| formula | symmetry | functional | magnetization M [μB per atom] |
|---|---|---|---|
| cubic thallium tungstate | #227 | r²SCANh | 0.00 |